Calculated properties

We ran r²SCAN+rVV10 on a gain peak (mostly the antisymmetric deformation of CH3 bonded to Si) in the infrared difference spectrum (after less before, reacting groups only, field normal to the surface, 20 cm-1 line width) of the step O-H* + SiMe3(OMe) → O-SiMe2(OMe)* + CH4 on amorphous SiO2 with 4.1 OH per nm² (1.5 nm² cell) (remark: not checked against measurements; one small patch, and a learned potential made the glass; the product may have lower forms) and found that its per-cell gain in infrared absorption intensity, given as that of one equally tall line is 6.2 km/mol.